rhombohedral dibismuth tritelluride in R-3m, No. 166, isolated sheet, 1 layer
functional: PBE+D3
ionization energy: 5.5 eV
experimental value: Bi2Te3 (R-3m): ionisation energy = 5.3 eV (photoemission threshold)

InAlGa2P4 in Cm, (010) surface, 7.9 Å film
functional: HSE06@PBE
ionization energy: 6.0 eV

reidite (zirconium(IV) silicate) in I4_1/a, No. 88, (0 0 1)-oriented surface, 13.1 Å film
functional: r²SCAN
ionization energy: 7.7 eV

tetragonal ordered CsBr0.5I0.5 in P4/mmm, No. 123, (1 1 0)-oriented surface, 6.2 Å film
functional: HSE06@PBE
ionization energy: 5.9 eV